Formula & Functional & Remark & Thermochemical onset at 0 K [eV] \\
\hline
the gas-phase dissociative ionization e⁻ + Rh(OH) → Rh⁺ + OH + 2 e⁻ & CCSD(T)//ωB97X-D3(BJ) & not checked against measurements; an atom's spin-orbit lowering may be too small & 10.45 \\
the gas-phase dissociative electron attachment e⁻ + W(NO) → W⁻ + NO & r²SCAN-D4//ωB97X-D3(BJ) & not checked against measurements; a ground state's spin is unsure & 2.66 \\